Simulation summary

PBE0-D3(BJ)/SMD//B3LYP-D4 gives Ge–O bond cleavage in Ge(OH)3-OGeH3 (a cluster model of GeO2) by OH⁻ in aqueous solution (associative attack at 1 molar etchant, with 3 more water molecules included explicitly) (remark: this method missed its lab check) a Gibbs energy of the reactant complex relative to the separated reactants (25 °C) of -8.9 kJ/mol, a Gibbs energy of the first transition state relative to the separated reactants (Ge-O forms and H transfer, 25 °C) of 30.0 kJ/mol, a Gibbs energy of the intermediate relative to the separated reactants (adduct, 25 °C) of -3.5 kJ/mol, a Gibbs energy of the second transition state relative to the separated reactants (Ge-O breaks, 25 °C) of 26.8 kJ/mol and a Gibbs energy of the product complex relative to the separated reactants (25 °C) of 0.0 kJ/mol. r²SCAN + transition-state theory with r²SCAN vibrations predicts that Ca-Si divacancy in CaSi (Cmcm) (remark: this method missed its lab check on diffusion in compounds; a lower path may exist; uses lower magnetic states in which it wasn't relaxed) has a log10 of the defect's own diffusion coefficient in cm²/s at 300 °C (along b) of -21.6. LAK on r²SCAN geometries predicts that an In atom (bonded to 6 O at 2.09 to 2.42 Å) in low-density non-crystalline InGaZnO4 (mass density 4.75 g/cm³) (pristine structure from quench run 2) (remark: such values missed their lab check, which had only other elements; a learned potential made the glass) has a quadrupole coupling C_Q of ¹¹⁵In of -280 MHz. r²SCAN molecular dynamics gives the recoil ejection of F from the surface of (111) face of silicon with F at a coverage of 5.2 nm⁻² substituting for Cl in an original termination of one Cl per outermost atom (primary knock-on atom F, 0.45 Å deeper than the outermost atom, 1 F–Si bond to the slab, directed along the normal toward vacuum, 1.15 nm² cell, 0 K) (remark: this method missed its lab check on differences between elements' cohesive energies) a threshold recoil energy of 6.64 eV and a ratio of the threshold recoil energy to the frozen-atom removal energy of 1.16. r²SCAN-D4/SMD//B3LYP-D4 predicts that the H2O + GeCl3(OGeH3) reaction yielding GeH3(OH) + GeCl3(OH) in water (1 M undissociated species in pure water, implicit solvent only) (remark: checked against only a few measurements) has a Gibbs energy of reaction at 25 °C of 2.0 kJ/mol. rev-vdW-DF2 on r²SCAN+rVV10 geometries gives one Ar atom in vitreous GeS2 (in the limiting constriction of one cell, whose centre lies 2.17 Å from the nearest atom of the undistorted network, shortest contact 3.23 Å for Ar···S) (remark: not checked against measurements; a learned potential made the glass; the top is approximate, as no saddle converged) a barrier to permeation (highest point of the easiest path through the glass, relative to the free gas) of 0.60 eV and a barrier to diffusion (highest point of the easiest path through the glass, relative to the lowest site) of 0.65 eV. PBEsol ΔSCF on r²SCAN geometries gives an O atom (bonded to 4 Hf at 2.03 to 2.54 Å; 0.2 Å from the defect's centre; 4.2 Å into the amorphous HfO2 from the electrode's outer plane) at an O vacancy (4.2 Å into the amorphous HfO2 from the electrode's outer plane) in a stack of amorphous HfO2 capacitor with TiN(001) electrodes and 5.2 excess O atoms per nm² (remark: atoms' shifts narrowly missed their lab check; one small model of the interface; the stack has a lower, rebuilt form; includes a wider rearrangement of the stack; atoms move off their sites; the defect has rebonded away from its first site; the oxide's binding energies are probably too high) a core-level O 1s binding energy (from the Fermi level, calibrated to one measured line) of 530.55 eV. TASK on r²SCAN+rVV10 geometries predicts that 2H-MoSe2 (P63/mmc) substitutionally doped with niobium to 6.7×10²⁰ cm⁻³ (4.17% of the molybdenum sites) (layered crystal in bulk form, neutral dopant superlattice, r2SCAN+rVV10 cell parameters of the undoped host, SOC excluded) (remark: the same calculation in HSE06 missed its lab check) has a calculated change in the band gap on doping (between the host-like band edges) of -0.043 eV. ωB97M-V/SMD//B3LYP-D4 gives Si–N bond cleavage in the silicon nitride cluster model Si(NH2)3-N(SiH3)2 by F⁻ with NH4⁺ in aqueous solution (with 3 extra water molecules treated explicitly, 1 mol L⁻¹ preassembled etchant, via an associative pathway) (remark: this method missed its lab check) a Gibbs energy of the reactant complex relative to the separated reactants (25 °C) of 23.6 kJ/mol, a Gibbs energy of the first transition state relative to the separated reactants (Si-O forms and H transfer, 25 °C) of 56.2 kJ/mol, a Gibbs energy of the first intermediate relative to the separated reactants (adduct, 25 °C) of 6.6 kJ/mol, a Gibbs energy of the second transition state relative to the separated reactants (H transfer, 25 °C) of 20.3 kJ/mol, a Gibbs energy of the second intermediate relative to the separated reactants (adduct, 25 °C) of -16.6 kJ/mol and a Gibbs energy of the third transition state relative to the separated reactants (Si-F forms, 25 °C) of 19.8 kJ/mol. rev-vdW-DF2//r²SCAN+rVV10 gives the reaction RuO4 → RuO3* + O* at a full inhibitor layer of iodoethane (bound by EtI → C2H4* + I* + ½ H2; 2.5 per nm²) on bare (0001) face of ruthenium (in-plane cell area 1.57 nm²) (remark: not checked against measurements; from a constrained structure, not a true saddle; the inhibitors move aside, over an unknown barrier) a transition-state energy (relative to the separated reactants) of -3.37 eV and a shift of the transition-state energy by the inhibitor (inhibited less uninhibited surface, each at its best site) of 1.16 eV. harmonic transition-state theory on r²SCAN+rVV10//rev-vdW-DF2 predicts that the reaction MoH2Cp2* + O* → MoH2(Cp)* + cyclo[CH(O)CHCHCHCH]* on Mo(110) precovered with 11.4 O per nm² (slab cell with a surface area of 1.75 nm²) (remark: the same calculation in rev-vdW-DF2 missed its lab check on clean surfaces' barriers; the layer rearranges into a lower form than its reference; the layer has a lower arrangement that the search missed; the barrier may be far too high, as the path may not begin at the reactant's lowest pose; the barrier may be too low, as DFT didn't follow the whole path; DFT didn't follow the whole path; may be too fast, as any rise to the separated fragments isn't counted) has a log10 of the forward rate constant in s⁻¹ (200 °C, per site at unit coverages) of -7.0, a log10 of the forward rate constant in s⁻¹ (300 °C, per site at unit coverages) of -3.4 and a log10 of the forward rate constant in s⁻¹ (400 °C, per site at unit coverages) of -0.9. ωB97X-D3(BJ) predicts that gaseous Al(iPr)3 (name: triisopropylaluminium) has a Hirshfeld charge on the Al atom of 0.54 e and a Hirshfeld charge on each isopropyl ligand of -0.18 e.